DFT results

crystal  symmetry  case  method  result
CsRbV2N4  F-43m  -  DFT-r2SCAN  aggregate compressional wave velocity VP 6.334 km/s; transverse wave speed cT in a polycrystalline solid 3.213 km/s; elastic Debye temperature θD 410.7 K
L12 PtNi3  -  (311)-oriented surface, slab thickness = 6.5 Å  DFT-r2SCAN  E_vac − EF 4.71 eV